DFT results

PET-OMat-S (machine-learned potential) run on Ta3Se4 (space group No. 176), (0001) slab, 8.5 Å film finished: E_surf = 0.88 J/m²
HISS run on Ta6Ru7 (space group No. 166), (10-11) slab, 13.1 Å film (remark: doubtful: it includes the strain energy of another functional's geometry) finished: E_surf = 2.56 J/m²
PBEsol run on ordered Zr0.8Ti0.2N (space group No. 87), (110) slab, 10.0 Å film finished: E_surf = 2.40 J/m²
BLYP run on TaIr5 (space group No. 65), (100) slab, 5.8 Å film (remark: doubtful: it includes the strain energy of another functional's geometry) finished: E_surf = 2.79 J/m²
PBEsol run on Ir2Zn2B (space group No. 127), (100) slab, 5.7 Å film finished: E_surf = 2.48 J/m²
r2SCAN run on IrAuSn4 (space group No. 123), (101) slab, 15.0 Å film finished: E_surf = 0.54 J/m²
PBEsol run on MnAg3Se4 (space group No. 121), (100) slab, 8.8 Å film finished: E_surf = 0.23 J/m²
PBEsol run on Sr2PtSn6 (space group No. 164), (0001) slab, 6.0 Å film finished: E_surf = 0.67 J/m²
r2SCAN run on Mn2B (space group I4/mcm), (100) surface, 10.0 Å film (remark: doubtful: it includes the strain energy of another functional's geometry) finished: E_surf = 2.73 J/m²
r2SCAN run on Ba2SrFeO6 (space group I4/m), (100) surface, 11.8 Å film (remark: doubtful) finished: E_surf = 0.88 J/m²
HSE06 run on MnFe2Ga (space group No. 71), (010) slab, 8.0 Å film (remark: doubtful: it includes the strain energy of another functional's geometry) finished: E_surf = 1.32 J/m²
r2SCAN run on Sr2N2F (space group C2/c), (010) surface, 4.2 Å film finished: E_surf = 0.80 J/m²
HSEsol run on LaHfRh2 (space group No. 123), (110) slab, 4.6 Å film (remark: doubtful: it includes the strain energy of another functional's geometry) finished: E_surf = 1.21 J/m²
HSE06 run on ordered In0.2Al0.8As0.4Sb0.6 (space group No. 8), (010) slab, 8.5 Å film finished: E_surf = 0.57 J/m²
LDA run on K2PtSb2 (space group No. 63), (100) slab, 13.8 Å film (remark: doubtful: it includes the strain energy of another functional's geometry) finished: E_surf = 0.25 J/m²
HSE06 run on MgY3Pd2CuAl2 (space group No. 38), (110) slab, 3.8 Å film (remark: doubtful: it includes the strain energy of another functional's geometry) finished: E_surf = 1.36 J/m²
SevenNet-0 (machine-learned potential) run on Sc2Pd2Ga (space group No. 71), (100) slab, 6.4 Å film finished: E_surf = 1.14 J/m²
PBEsol+SOC run on FeCo3 (space group No. 166), (11-20) slab, 3.7 Å film finished: E_surf = 2.81 J/m²
r2SCAN run on Mg3Hf3Zr (space group No. 176), (0001) slab, 12.3 Å film finished: E_surf = 1.38 J/m²
PBEsol run on Mg4La2PtAg (space group No. 38), (010) slab, 11.0 Å film finished: E_surf = 1.02 J/m²
BEEF-vdW run on Ti3W4 (space group R-3m), (0001) surface, 19.0 Å film finished: E_surf = 3.16 J/m²
PET-OMat-S (machine-learned potential) run on YFe4Si2 (space group No. 136), (100) slab, 3.5 Å film finished: E_surf = 2.13 J/m²
r2SCAN+rVV10 run on MgLaPt4Al2 (space group No. 166), (11-20) slab, 10.7 Å film finished: E_surf = 1.62 J/m²
HSE06 run on LiRhSe2 (space group No. 164), (10-10) slab, 16.3 Å film (remark: doubtful: it includes the strain energy of another functional's geometry) finished: E_surf = 0.80 J/m²